First-principles data

transition-state theory on r2SCAN+rVV10 predicts that the reaction O-[C3H9Si]* + Ru(EtCp)(dmpd) → O-Ru(EtCp)* + [C3H9Si]dmpd (Ru(EtCp)(dmpd) = (2,4-dimethylpentadienyl)(ethylcyclopentadienyl)ruthenium) at a full inhibitor layer of (dimethylamino)trimethylsilane (bound by SiMe3(NMe2) + H* → SiC3H9* + C2H7N; 2.8 per nm²) on amorphous SiO2 with 4.1 OH per nm² (1.45 nm² cell, gas at 10 Pa) (remark: not checked against measurements; from a constrained structure, not a true saddle; one patch of a glass that a learned potential made; the final products' energy is unknown; the slab has a lower form; with estimated vibrations) has a log10 of the net rate per site in s⁻¹ at 150 °C, for this reaction in the absence of competing ones of -42.6, a log10 of the net rate per site in s⁻¹ at 250 °C, for this reaction in the absence of competing ones of -34.8 and a log10 of the net rate per site in s⁻¹ at 350 °C, for this reaction in the absence of competing ones of -29.5.

transition-state theory on HSE06-D3(BJ)//r2SCAN+rVV10 predicts that the reaction [C5H9O2]* + Hf(NMe2)4 → NMe2* + [C5H9O2]Hf(NMe2)3 (Hf(NMe2)4 = tetrakis(dimethylamido)hafnium) at a full inhibitor layer of pivalic acid (bound by tBuCOOH + NH2* → C5H9O2* + NH3; 3.4 per nm²) on a-Si3N4 with 4.3 NH2/nm² and 4.3 NH/nm² (1.16 nm² cell, gas at 10 Pa) (remark: not checked against measurements; from a constrained structure, not a true saddle; its edge-sharing tetrahedra may be unusually reactive; one patch of a glass that a learned potential made; other bonds change too; the final products' energy is unknown; the slab has a lower form; with estimated vibrations) has a log10 of the net rate per site in s⁻¹ at 150 °C, for this reaction in the absence of competing ones of -74.1, a log10 of the net rate per site in s⁻¹ at 250 °C, for this reaction in the absence of competing ones of -61.2 and a log10 of the net rate per site in s⁻¹ at 350 °C, for this reaction in the absence of competing ones of -52.4.